Q: What does HSE06 give for orthorhombic lanthanum dititanate (space group Cmc21, no. 36)?
A: The calculated E_g^dir is 4.609 eV.
In the lab, La2Ti2O7 (monoclinic perovskite, P21) shows a band gap of 3.8 eV.

Task: estimate the PBE result for ordered Zn0.5Cd0.5Sn2O3 (space group Cm, no. 8) (+1.5% biaxial strain in the (010) plane, other dimensions held).
Answer: calculated bandgap 0.97 eV

Q: What does MACE-MPA-0 (machine-learned potential) give for ordered Ba0.5Ca0.5TiO3 (space group Cmcm, no. 63) (remark: without LO-TO splitting)?
A: The ω_max(Γ) is 776 cm^-1.

Q: What does PBEsol give for As2 Ba2 Mn3 O2 (space group I-4m2, no. 119) (-2% uniaxial strain along [110])?
A: The average DOS within approximately ±0.2 eV of the Fermi level is 0.420 states/eV per atom, the largest atomic spin magnetic moment is 3.265 μB, the E(ε) − E(0) is 2.029 meV atom⁻¹ and the axial stress under uniaxial loading (tensile positive) is -1.754 GPa.